Calculated properties

[DFT (PBEsol)] Sc2O2S in P-3m1, on the lattice of Sc2O2Se: calculated band-gap energy = 1.70 eV
[DFT (PBEsol)] ZrCoBi in F-43m, +1% uniaxial strain along [110]: elastic strain energy = 0.969 meV atom⁻¹, uniaxial stress (tension positive) = 1.609 GPa
[HSE06 hybrid DFT] chalcopyrite MgGeSb2: E_f = -0.13 eV per atom
[r2SCAN meta-GGA] Y2PtTe in R3m: E_f = -1.45 eV per atom
[G0W0+BSE] BeCN2 in I-42d, at 6 GPa: E_b^exc of the direct-exciton ground state = 1.019 eV, lowest bright exciton energy = 5.835 eV, 589 nm refractive index with excitonic contributions included = 1.962
[DFT (PBEsol)] Al4PAs2Sb in I-42m, +3% uniaxial strain along [100], other dimensions held: elastic strain energy = 6.715 meV atom⁻¹, uniaxial stress (tension positive) = 3.058 GPa
[SCAN+rVV10] SnPtS2Te2 in P2/m: calculated band-gap energy = 0.33 eV
[r2SCAN+D3(BJ)] zirconium(IV) telluride in R-3m, +1% biaxial strain in the (0001) plane: cell length a = 4.025 angstrom, c = 20.81 angstrom, crystallographic density D_x = 5.911 g cm⁻³, mean nearest-neighbour distance = 2.911 angstrom, shortest Zr–X distance (X in the first shell) = 2.911 angstrom, distance from Zr to its farthest first-shell neighbor = 2.911 angstrom [experiment: unstrained ZrTe2 (P-3m1): density = 6.38 g/cm³]
[r2SCAN meta-GGA] InGa4AlN6 in P3m1 (remark: without LO-TO splitting): maximum zone-center phonon frequency (no LO-TO splitting) = 784 cm-1
[PET-MAD-S 1.6+D3(BJ) (machine-learned potential)] MgZnO2 in R3m, at 2.5 GPa: volume = 11.5 Å³/atom
[SCAN+rVV10] niobium(II) sulfide in I4_1md: DOS within ~0.2 eV of E_F = 0.526 states/eV per atom, mean carrier speed at the Fermi energy = 4.856 10⁵ m/s
[BEEF-vdW] PbS2 in I4/mcm: calculated band-gap energy = 0.29 eV
[AM05] TiMoCu in P4/nmm, +1.5% biaxial strain in the (100) plane, other dimensions held: DOS within ~0.2 eV of E_F = 0.555 states/eV per atom
[r2SCAN+SOC] Ga2AlBN4 in P3m1: harmonic mean of the directional hole effective masses = 0.624 mₑ
[N12-SX] Ba2SnNbO6 in Fm-3m, on the lattice of Ba2SnBiO6: DOS within ~0.2 eV of E_F = 0.165 states/eV per atom
[r2SCAN meta-GGA] CsSrScI6 in P312 (remark: doubtful): effective mass of electrons = 4.30 mₑ